When BeZn3Te4 in P-43m is calculated with HSE06, the computed band gap is 2.73 eV.
We ran r²SCAN on MoZnN2 in P63mc and found that its computed band gap is 0.07 eV.
When Cu16Zn6Si7 in Fm-3m is calculated with r²SCAN, the computed band gap is 0.00 eV.
We ran HSE06 on Hf3Sr2O8 in C2/m and found that its computed band gap is 5.29 eV.
When CuAcOS in P4/nmm is calculated with HSE06, the computed band gap is 2.82 eV.
Measurements on MgCu2SiS4 (Pmn21) find a band gap of 3.2 eV (orthorhombic). When wurtz-stannite MgCu2SiS4 is calculated with DD-r2SCANH with spin-orbit coupling, the computed band gap is 3.48 eV.
When AuIr3 in R-3m is calculated with r²SCAN, the computed band gap is 0.00 eV.
When TiZr3N4 in P-3m1 is calculated with r²SCAN, the computed band gap is 0.00 eV.
When AlCd2AgSe4 in I-42m is calculated with r²SCAN, the computed band gap is 1.30 eV.
We ran HSE06 on Ag3SmTe3 in R-3 (remark: 4f levels left out) and found that its computed band gap is 1.71 eV.
When Mg4CdTe5 in R3m is calculated with r²SCAN, the computed band gap is 2.23 eV.
When Bi2(SO4)3 (bismuth sulfate) in C2/c is calculated with HSE06, the computed band gap is 6.00 eV.